ScInTe2 (R3m) by r²SCAN (remark: doubtful: it includes the strain energy of another functional's geometry) => E_form -0.98 eV/atom
Ta₃FeNi (Cmme), 2 + 2 superlattice by GGA-PBEsol => D(E) averaged from about 0.4 eV below to about 0.4 eV above EF 0.857 states/eV per atom, spin polarisation in the vicinity of the Fermi level -8.28 %, largest atomic spin magnetic moment 1.761 Bohr magnetons
V4C2SnGe (P-6m2), 1 + 1 superlattice by GGA-PBEsol => bulk modulus B0 185 GPa
SrNi₃ (R3̄m) by MS-PBEl => D(E) averaged from about 0.4 eV below to about 0.4 eV above EF 1.129 states/eV per atom